{"compound": "low-density a-InGaZnO4 (ρ = 5.53 g/cm³)", "system": "Ga atom (with a share of the trapped electrons; neighbours O at 1.81, 1.91 and 1.96 Å; nearest metal In at 2.60 Å; 1.54 Å from the defect) at an O vacancy (charge 0; the missing O was bonded to 1 In and 2 Ga; nearest metals Ga at 1.5 Å, In at 1.7 Å, Ga at 2.5 Å, Zn at 3.3 Å and In at 3.4 Å)", "method": "LAK ΔSCF on r²SCAN geometries", "remark": "not checked against measurements; a learned potential made the glass", "XPS chemical shift ΔEb of the Ga 2p level relative to its mean in the defect-free film [eV]": -0.90}